Simulation summary

Within MACE-MPA-0 (machine-learned potential), Nb3Ru2Mo4 in P-3m1 is found to have a mean atomic volume of 16.1 Å³ per atom.
Within r2SCAN+SOC, Sn4Zn2S3Se3 in P3m1 is found to have a mean atomic volume of 31.1 Å³ per atom.